Computed values

r2SCAN meta-GGA run on ErPtGe2 (erbium platinum germanide) in Immm, orthorhombic finished: formation energy = -0.91 eV per atom